Calculated properties

formula	symmetry	functional	result
TiTaMo	C2/m	the Boltzmann equation for a metal (on r²SCAN's electron-phonon coupling, with PBEsol's spin-orbit correction)	electron MFP at room temperature (r²SCAN, incl. SOC correction if any) 4.0 nm; resistivity due to electron-phonon scattering at room temperature 34.76 μΩ·cm; r2SCAN square-wire resistivity ρ (w = 8 nm, T = 300 K, any SOC correction included) 50.4 μΩ·cm; electron transport relaxation time τ_tr at room temperature (Drude model, r2SCAN, incl. any SOC correction) 9.3 fs; resistivity along the most resistive direction divided by that along the least resistive (r²SCAN, any spin-orbit correction included) 1.61; ρ_ph(300 K) along the best-conducting direction (r2SCAN, SOC-corrected where applicable) 26.63 μΩ·cm
AlFe14Mn (010) surface	Cmmm, no. 65	r²SCAN	E_surf 2.4 J/m²
Nd2BC	C2/m, no. 12	isotropic Eliashberg theory in r²SCAN	isotropic Eliashberg T_c 0.7 K
CdGe2O5	P-1, no. 2	HSE06	theoretical smallest direct gap 3.76 eV; crystal density 6.19 g/cm3; energy relative to competing phases 12 meV per atom